Relaxed structures from a DFT study of the gas-phase protolysis SiH(N(CH3)2)3 + HCOOH → SiH(N(CH3)2)2(OCHO) + HN(CH3)2

They can include metastable forms and fragments. Learned potentials proposed many of the starting structures.

A free molecule (5 C, 14 H, 2 N, 2 O and 1 Si atoms, singlet), relaxed in ωB97X-D3(BJ):
24
pbc="F F F"
C 2.588 -0.202 1.023
H 2.163 -0.457 2.002
H 3.339 -0.972 0.758
H 3.121 0.761 1.124
N 1.543 -0.105 0.021
C 2.039 0.25 -1.297
H 2.776 -0.487 -1.671
H 2.535 1.238 -1.278
H 1.211 0.301 -2.018
Si -0.038 -0.715 0.193
H -0.274 -2.113 -0.233
O -0.215 -0.711 1.893
C -1.362 -1.104 2.445
H -1.31 -1.071 3.553
O -2.343 -1.45 1.837
N -1.125 0.264 -0.662
C -1.052 1.713 -0.632
H -1.141 2.134 -1.651
H -0.088 2.035 -0.212
H -1.86 2.15 -0.016
C -2.375 -0.257 -1.189
H -3.24 0.08 -0.59
H -2.368 -1.356 -1.168
H -2.525 0.072 -2.233

The reactants' complex (7 C, 21 H, 3 N, 2 O and 1 Si atoms, singlet), relaxed in ωB97X-D3(BJ):
34
pbc="F F F"
C 0.785 -1.92 1.83
H 1.754 -2.331 2.172
H 0.269 -2.703 1.255
H 0.18 -1.7 2.728
N 0.983 -0.737 1.015
C 1.616 0.36 1.727
H 2.607 0.058 2.114
H 1.765 1.215 1.051
H 0.999 0.694 2.58
Si 0.295 -0.573 -0.533
H 0.013 -1.95 -1.024
N 1.376 0.363 -1.48
C 0.961 1.138 -2.631
H -0.129 1.263 -2.646
H 1.258 0.656 -3.583
H 1.415 2.146 -2.615
C 2.809 0.139 -1.434
H 3.071 -0.479 -0.564
H 3.357 1.096 -1.352
H 3.174 -0.377 -2.343
N -1.29 0.176 -0.544
C -2.255 -0.161 -1.585
H -2.103 -1.199 -1.918
H -3.285 -0.075 -1.197
H -2.174 0.501 -2.468
C -1.394 1.563 -0.093
H -1.184 2.283 -0.904
H -0.695 1.743 0.734
H -2.409 1.765 0.291
O -1.709 0.397 2.944
C -2.42 -0.547 2.695
H -3.03 -1.068 3.462
O -2.588 -1.106 1.505
H -2.022 -0.631 0.811
